Computed values

Crystal; Space group; System; Theory; Electronic density of states D(EF) per atom of the conducting material [states/(eV atom)]
elemental rhodium; Fm-3m; self-supporting film (orientation (111), thickness 1.76 nm), 8 atomic layers thick, top surface covered by an ordered fluorine overlayer at 8 atoms nm⁻²; PBEsol on rescaled r2SCAN geometries; 1.37